Calculated properties

At the DFT (LDA) level, substitutional Co on Si sites at the (101) twin boundary in C54 TiSi2 (1.24 solutes/nm², a < b < c setting) (remark: the functionals differ on the solute's moment) shows a local magnetic moment on the Co solute of 0.00 μB.
At the r²SCAN on r²SCAN+rVV10 geometries level, a C atom (in C8H20N2OTa; bonded to 3 H and C; one of 5 alike) of the adsorbed product of the step O-Ta(NtBu)(NEt2)2* + H2O → O-Ta(NtBu)(NEt2)(OH)* + HNEt2 (earlier: Ta(NtBu)(NEt2)3 binds at O-H and loses NEt2 as HNEt2) on amorphous InGaZnO4 with 6.9 OH per nm² (coverage 0.86 per nm²) (remark: one small patch, and a learned potential made the glass; the surface is metastable, as it has a lower form; the product may have lower forms) shows a C Bader charge (ground state) of 0.09 e, a QTAIM charge of C in the presence of the core hole, including the hole's charge of -1.06 e, a gain in QTAIM electron population of the adsorbate due to the core hole (exaggerates the charge transfer) of 0.13 and a range of initial-state C 1s core-level shifts among like atoms (max − min) of 0.07 eV.
At the HSE06 on r²SCAN geometries level, a Ga atom (bonded to 4 O; 3.47 Å from the defect) at an O vacancy (charge +2; the missing O was bonded to 3 Ga; nearest metals Ga at 2.4 Å, Ga at 2.7 Å, Ga at 2.9 Å, Ga at 3.3 Å and Ga at 3.5 Å) in In-Ga-Zn oxide (amorphous, 1:4:1 metal atomic ratio) (remark: such values missed their lab check; a learned potential made the glass) shows a nuclear quadrupole coupling constant C_Q of ⁷¹Ga of 13.6 MHz.
According to r²SCAN+rVV10, the reaction Hf(CH3COO)4* → Hf vacancy + Hf(CH3COO)4(g) at a top Hf atom (originally bonded to 6 F) on HfF4(100) (1.52 nm² cell) (remark: not checked against measurements; a state may be metastable) has a desorption energy of the volatile etch product of 4.73 eV.
According to optB88-vdW//rev-vdW-DF2, the reaction Al(iPr-amd)(C2H5)2* → Al(iPr-amd)(C2H5)* + C2H5* on Al-terminated NiAl(100) (iPr-amd: N,N'-diisopropylacetamidinate) (remark: the same calculation in rev-vdW-DF2 missed its lab check) has an apparent activation energy relative to the gas-phase reactant of -1.97 eV.
At the DFT-r2SCAN level, interstitial Ti in Ta4N5 (space group I4/m) (remark: not checked against measurements) shows a solution energy of Ti relative to bulk Ti of -1.13 eV.
At the CCSD(T)//ωB97X-D3(BJ) level, the gas-phase dissociative ionization e⁻ + S(NMe2)2 → S(NMe2) + NMe2⁺ (rearranged) + 2 e⁻ (remark: not checked against measurements) shows a thermodynamic threshold energy at 0 K of 7.85 eV.
At the transition-state theory with Eckart tunneling on CCSD(T)//ωB97X-D3(BJ) level, the gas-phase reaction GeH(OH)3 + H2O → Ge(OH)4 + H2 (remark: the same calculation in ωB97M-V missed its lab check on rates; its basis overbinds saddles with such heavy atoms, so the barrier is probably too low) shows a decadic logarithm of the reaction rate constant in cm³ per molecule per second at 100 °C in the high-pressure limit of -36.2, a decadic logarithm of the reaction rate constant in cm³ per molecule per second at 200 °C in the high-pressure limit of -31.7, a decadic logarithm of the reaction rate constant in cm³ per molecule per second at 300 °C in the high-pressure limit of -28.7 and a decadic logarithm of the reaction rate constant in cm³ per molecule per second at 400 °C in the high-pressure limit of -26.5.
According to r²SCAN+rVV10, Be/Sn co-doped rocksalt AlN with 4.17% Be and 4.17% Sn on the cation sites (zero stress, one Al44Be2Sn2N48 special quasirandom structure (SQS)) (remark: this method missed its lab check) has an energy relative to the wurtzite-type (B4) structure of 353.3 meV per formula unit.
At the DFT-HSE06 level, W on Hf's site next to interstitial H in monoclinic HfO2 (space group P21/c) (charge +1, spin 1, about C1 symmetry, nucleus: W with 7 O at 2.01 to 2.19 Å, part of the defect and with the most spin) (remark: transition-metal guests' couplings missed their lab check; the orbital term is left out, and may be large; the isotropic part lacks core polarization; in a test radical the isotropic part was over 25% off the all-electron value) shows a ¹⁸³W anisotropic HFCC (A∥ − A_iso)/2 of 10.6 MHz.
According to DFT-r2SCAN, Ti-for-Si substitution near the SiO2/Si3N4 interface (at a depth of 1.1 Å in amorphous SiO2 from interface 2, with 1 N and 3 O nearest neighbors) (remark: one site in one model; the same calculation in HSE06 missed its lab check) has a trap energy E_T − E_V for the 0/-1 transition, with respect to the a-Si3N4 valence band of 2.42 eV.
According to DFT-HSE06, Ge on Hf's site in HfSiO4 (space group I41/amd) (net spin 1 μB at charge +1 and 0 μB at charge 0) (remark: such values missed their lab check) has an energy of the effective phonon mode at charge +1, 1D configuration coordinate for the +1/0 transition of 31 meV, a relaxation energy in charge state 0, from the equilibrium geometry of charge state +1 of 1.30 eV, a Huang–Rhys factor S for relaxation in charge state 0 from the geometry of charge state +1 of 31, an energy of the effective phonon mode at charge 0, 1D configuration coordinate for the +1/0 transition of 36 meV and an emission FWHM at 0 K for electron capture in charge state +1 of 0.61 eV.
According to DFT-r2SCAN, Fe migration by the vacancy mechanism in NbB2 (space group P6/mmm) (on Nb's site, paired with a vacancy of Nb) has a net atomic charge of Fe from Bader analysis, lowest-energy state of 0.92 e, a magnetic moment of the iron atom in the minimum-energy configuration of 3.00 μB, a ground-state relaxation volume of -7.1 Å³, a minimum Fe-B distance in the ground state of 2.41 Å and a minimum Fe-Nb distance in the ground state of 3.09 Å.
According to r²SCAN+rVV10, TiO2-terminated tetragonal SrTiO3(001), initially bare, with 0.8 O per nm² each replaced by 2 F (1.21 nm² slab cell) has a highest occupied energy level in the top half of the slab with respect to vacuum of -6.17 eV and an E_CBM − E_vac for the slab's top half of -4.22 eV.
At the DFT-r2SCAN level, boron replacing silicon at the carbon core of the Lomer edge dislocation in cubic C1 Si1 (space group F-43m, #216) (Burgers vector 1/2⟨110⟩, line along ⟨110⟩, glide plane (001), core structure: 5/7 ring, one defect per 12.3 Å of line) (remark: the crystal between the cell's cores is strongly sheared) shows a shortest interatomic distance from B in the bulk crystal (charge state -1) of 1.77 Å and a Löwdin partial charge of B in the bulk for the -1 charge state of 0.10 e.
At the LAK on r²SCAN geometries level, cubic BN (F-43m) doped with Ge on 6.25% of the N sites (5.3×10²¹ cm⁻³) (periodically repeated neutral impurity with -43m point symmetry, at the pure host's r2SCAN lattice constants, SOC not included) (remark: not checked against measurements; another form is close in energy, and other methods may prefer it; its carriers are neither clearly free nor bound) shows a doping-induced shift of the lowest sublevel of the split E_c (minority spin, ↓) of -0.139 eV, a spectral weight w of the lowest-lying sublevel of the minority-spin conduction-band edge of 29 %, a ΔE on doping, 2nd-lowest split CBM level (minority spin) of 0.193 eV and a minority-spin spectral weight of the second-lowest level of the split conduction band edge of 64 %.
According to PBEsol on r²SCAN geometries, gold substituting for tantalum (Au_Ta) in hexagonal N1 Ta1 (space group P-6m2, #187) (remark: not checked against measurements) has a heat of solution of gold (references: bulk Au and bulk Ta) of 5.56 eV.
According to harmonic transition-state theory on optB88-vdW//rev-vdW-DF2, the reaction TiCpCl3* → TiCpCl2* + Cl* on Al-terminated γ-TiAl(110) precovered with 17.5 Al per nm² (slab cell with a surface area of 1.37 nm²) (remark: the same calculation in rev-vdW-DF2 missed its lab check on clean surfaces' barriers; may be too fast, as any rise to the separated fragments isn't counted) has a reactive sticking coefficient at 300 °C (log10) of 0.0.
At the r²SCAN+rVV10 on rescaled r²SCAN geometries level, interstitial C in Mo3Si (space group Pm-3n) (most stable site, C next to 1 Si and 1 Mo, C taken from diamond) (remark: not checked against measurements) shows a heat of solution without zero-point correction of 3.64 eV.
According to optB88-vdW//rev-vdW-DF2, Ir(CH2CHCH2)3 adsorbed on Ir(111) precovered with 5.0 O per nm² (1.61 nm² cell) (remark: the same calculation in rev-vdW-DF2 missed its lab check on clean surfaces) has an adsorption energy E_ads (negative = bound) of -1.46 eV and a change in adsorption energy relative to the clean surface (positive = weaker binding) of -0.05 eV.
At the B2GP-PLYP-D3(BJ)//ωB97X-D3(BJ) level, the gas-phase ion-pair formation e⁻ + Ti(OMe)4(NHMe2) → Ti(OMe)3(NHMe2)⁺ + OCH3⁻ + e⁻ (remark: not checked against measurements) shows a thermodynamic threshold energy at 0 K of 7.06 eV.
According to rev-vdW-DF2, the Al(C2H5)3 adsorbate on the CoAl(110) slab with mixed Al–Co termination and a pre-existing adlayer of 4.4 CO units per nm² (slab cell with a surface area of 0.91 nm²) (remark: a bond is so stretched that an adsorbate may be little more than its pieces; a pose with a barely broken bond is lower; an adsorbed state may be short-lived; it may split as it lands) has a shortest Al-Co distance (adsorbate Al, surface Co) of 2.41 Å, a shortest Al(adsorbate)–Al(surface) bond length of 2.91 Å, a shortest C-Co distance (adsorbate C, surface Co) of 2.08 Å, a shortest H-Co distance (adsorbate H, surface Co) of 1.79 Å, a r_max(C–C), adsorbate-internal bonds of 1.54 Å and an intra-adsorbate C–H bond length of 1.15 Å.
At the DD-r²SCAN level, the tin–fluorine complex (Sn_Si–F_i) in diamond cubic Si (net spin moment: 0 μB for charge +1, 1 μB for charge 0, metastable defect configuration for charge +1) (remark: it has rearranged away from the named sites; one charge is never the lowest (negative U); the pair isn't bound at some charges; from an extrapolated curve; such barriers missed their lab check, and real ones can be far lower) shows an electron capture barrier E_b (classical, CCD, initial charge state q = +1) of 0.15 eV, a Marcus barrier for conduction-band electron capture by the +1 charge state of 0.02 eV and a Marcus barrier for hole capture in charge state 0 of 1.72 eV.
At the r²SCAN molecular dynamics level, the recoil ejection of Sn from the surface of unterminated rutile SnO2(110) (1.29 nm² slab at 0 K, Sn launched at 16.08 eV along the outward normal from 1.59 Å below the top atom, 5 bonds to substrate O, single run) shows a normal kinetic energy of the Sn atom at 89.61 fs of 4.22 eV, a normal kinetic energy of the Sn atom at 110.61 fs of 3.12 eV and a normal kinetic energy of the Sn atom at 134.61 fs of 2.57 eV.